formula, method, remark, reaction energy for separately adsorbed reactants and products [eV]
the reaction Al(C2H5)3Cl* + RuCl3* → Al(C2H5)2Cl* + Ru(C2H5)Cl3* on Al/Ru-terminated RuAl(110), r2SCAN+rVV10//rev-vdW-DF2, this method puts whole depositions too far uphill; a bond is so stretched that an adsorbate may be little more than its pieces; the slab's lower magnetic state isn't used, -1.86